DFT results

crystal  space group  theory  result
YPd3Sn2  P63/mmc, no. 194  r2SCAN  absorption of a small sphere in water (400 to 700 nm) 23 μm²/μm³; absorption of a small sphere in water (700 to 1350 nm) 6.5 μm²/μm³
CsRbPaO4  I4mm, no. 107  r2SCAN  volume 21 Å³/atom
NaHP2O6  C2/c, no. 15  r2SCAN  mean electron effective mass 0.57 m_e
CrFe5Rh6  Immm, no. 71  r2SCAN  site moments (Cr) -3.31 μB